DFT results

At the DFT-PBEsol level, Sn$_5$GeN$_8$ (space group R$\bar{3}$m, rhombohedral) shows a Vickers hardness (empirical estimate) of 15.40 GPa, a longitudinal speed of sound in a polycrystal of 6.607 km/s, a transverse speed of sound in a polycrystal of 3.743 km/s and an elastic Debye temperature of 531.4 K.